- (110) HfPt2Au surface [P4/mmm], slab thickness = 12.2 Å: PBEsol surface formation energy 1.50 J m-2